DFT results

- FeCoSi₄ in #166, gallium replacing iron (Ga_Fe), substitution level 1/4: DFT (PBE) (remark: doubtful) mean distance from the doped site to its 8 nearest neighbours 2.520 Å